Computed values

MoSi₄C₅ (P3m1), neutral Si monovacancy (V(Si)) (site 1 of 4), calculated in a cell of 40 atoms
functional: GFN1-xTB (tight binding)
remark: doubtful: the average over energy may be far from the value at the Fermi level itself, and can even change the other way
electronic density of states near the Fermi level (within about 0.4 eV): 0.279 states/eV per atom

Sr₂CoH₆ (Fm3̄m)
functional: LAK
electronic density of states near the Fermi level (within about 0.4 eV): 0.200 states/eV per atom

rock-salt hafnium(III) nitride (Fm3̄m), Nb on the Hf site (Nb(Hf)), 1/27 substitution
functional: GGA-PBEsol
electronic density of states near the Fermi level (within about 0.4 eV): 0.293 states/eV per atom

SrIrO₃ (Cmcm)
functional: r²SCAN+rVV10
remark: doubtful
electronic density of states near the Fermi level (within about 0.4 eV): 0.488 states/eV per atom